monoclinic hafnium oxide (P2_1/c, monoclinic), (O(i)–Ti(Hf)) defect complex, charge -1, spin 1/2, about C1 symmetry, nucleus: Hf with 8 O at 2.05 to 2.33 Å, 2.12 Å from the atom with the most spin by r²SCAN on HSE06 geometries (remark: this charge is never the stable one; the isotropic part lacks core polarization) → isotropic component of the ¹⁷⁷Hf hyperfine tensor -24.8 MHz, dipolar ¹⁷⁷Hf hyperfine coupling constant T (A∥ = a_iso + 2T) -0.59 MHz